Simulation summary

La12InSn3 (P4/mmm), neutral O in an interstitial position (O_i), supercell of 32 atoms by r2SCAN+D3(BJ) -> density of states within about 0.4 eV of the Fermi level 1.115 states/eV per atom
Ca3Cu2 (P4/mbm), Y substituting for Ca (6-fold site), 1 in 18 by HISS -> density of states within about 0.4 eV of the Fermi level 0.560 states/eV per atom